DFT results

When a surface O atom (bonded to 2 Si, and to Hf of the adsorbate; 1.4 Å below the adsorbate-free surface's top heavy atom; one of 2 alike) beside intact adsorbed HfF4 on CH3-terminated amorphous SiO2 (4.1 Si-CH3 nm⁻²) (coverage 0.69 per nm²) is calculated with r2SCAN+rVV10 (remark: one small patch, and a learned potential made the glass), the internuclear distance of the oxygen-silicon bond is 1.64 Å and the distance from surface O to the bonded Hf atom of the adsorbate is 2.40 Å.